thortveitite-type Zn2V2O7 | LDA | harmonic average of the effective mass of holes over crystal directions: 2.424 mₑ
scandium indium aluminum nitride (Sc3InAlN5) (#160) | PBE | harmonic average of the effective mass of holes over crystal directions: 0.634 mₑ
tin silicide (SnSi5) (#44) | GLLB-SC | harmonic average of the effective mass of holes over crystal directions: 0.212 mₑ
Y2TaAsO8 (Cm), -3% biaxial strain in the (100) plane, other dimensions held | PBE (remark: doubtful) | harmonic average of the effective mass of holes over crystal directions: 4.666 mₑ
ordered ZnS0.8Se0.2 (#160), +1% axial strain along [1-100] at fixed cross-section | PBEsol | harmonic average of the effective mass of holes over crystal directions: 0.384 mₑ | E_strained − E_unstrained: 0.498 meV per atom | uniaxial stress (+ tensile, − compressive): 1.133 GPa
antifluorite Mg2Ge (Fm-3m), at 0.5 GPa | LDA (remark: doubtful: the gap is so narrow that the bands may be inverted) | harmonic average of the effective mass of holes over crystal directions: 0.167 mₑ; vs experimental value: Mg2Ge (Fm-3m) at ambient pressure: hole mass = 0.31 m_e
ordered Al0.25Ga0.75N (#7) | GLLB-SC | harmonic average of the effective mass of holes over crystal directions: 0.473 mₑ
potassium mercury phosphide (K4HgP2) (#166) | r²SCAN (remark: doubtful) | harmonic average of the effective mass of holes over crystal directions: 2.407 mₑ
HfSiGeO6 (P2) | TPSS (remark: doubtful) | harmonic average of the effective mass of holes over crystal directions: 2.598 mₑ
InAlSb2 (R3m) | PBE | harmonic average of the effective mass of holes over crystal directions: 0.080 mₑ
In2ScAlN4 (Cm), -2% uniaxial strain along [100] | r²SCAN | harmonic average of the effective mass of holes over crystal directions: 1.227 mₑ | E_strained − E_unstrained: 3.247 meV per atom | uniaxial stress (+ tensile, − compressive): -3.593 GPa
indium aluminum phosphide (In5AlP6) (#8), +3% axial strain along [001] at fixed cross-section | RPBE | harmonic average of the effective mass of holes over crystal directions: 0.170 mₑ
scandium lutetium aluminum oxide (Sc2LuAlO6) (#187) | PBEsol | harmonic average of the effective mass of holes over crystal directions: 1.127 mₑ
lithium barium tantalum oxide (Li2BaTa2O7) (#139), -0.75% uniaxial strain parallel to [110] | vdW-DF-cx | harmonic average of the effective mass of holes over crystal directions: 1.374 mₑ
ordered W0.5Mo0.5O3, freestanding sheet, biaxial strain ε∥ = +2% | PBEsol | harmonic average of the effective mass of holes over crystal directions: 1.244 mₑ | E_strained − E_unstrained: 8.561 meV per atom | mean normal membrane stress (tension positive): 4.009 N/m
magnesium lead selenide (MgPbSe2) (#160) | PBE | harmonic average of the effective mass of holes over crystal directions: 0.656 mₑ
Ga1 In1 S1 Se1, freestanding sheet, biaxial strain ε∥ = +1% | GLLB-SC | harmonic average of the effective mass of holes over crystal directions: 2.942 mₑ
S2 Se4 Sn3, freestanding sheet, uniaxial strain of +1% in the sheet plane, transverse to the shortest primitive vector | PBEsol | harmonic average of the effective mass of holes over crystal directions: 0.402 mₑ | E_strained − E_unstrained: 0.670 meV per atom | uniaxial stress as force per unit width (positive for tension): 0.614 N/m
F5 Li1 O3 Zn5 (#160) | vdW-DF2 (remark: doubtful) | harmonic average of the effective mass of holes over crystal directions: 1.436 mₑ
strontium hafnium tantalum oxide (SrHfTa2O8) (#8), (001) plane strained biaxially by -0.75% | PBE | harmonic average of the effective mass of holes over crystal directions: 2.391 mₑ
CrSi2 (P6422), +2.4% uniaxial strain along [0001], other dimensions held | rSCAN | harmonic average of the effective mass of holes over crystal directions: 1.214 mₑ | E_strained − E_unstrained: 8.222 meV per atom | uniaxial stress (+ tensile, − compressive): 9.507 GPa; vs experimental value: unstrained CrSi2 (C40, P6222): hole mass = 3.2 m_e (density-of-states)
lithium tantalum niobium oxide (Li2TaNbO6) (#99) | PBE (remark: doubtful) | harmonic average of the effective mass of holes over crystal directions: 1.721 mₑ
zirconium platinum sulfide (ZrPtS4) (#10), +1.5% biaxial strain in (100), no Poisson relaxation | r²SCAN+D3(BJ) | harmonic average of the effective mass of holes over crystal directions: 0.699 mₑ | E_strained − E_unstrained: 4.384 meV per atom | direction-averaged in-plane stress σip (positive for tension): 2.319 GPa
magnesium cadmium zinc selenide (Mg2CdZn5Se8) (#160) | PBE | harmonic average of the effective mass of holes over crystal directions: 0.433 mₑ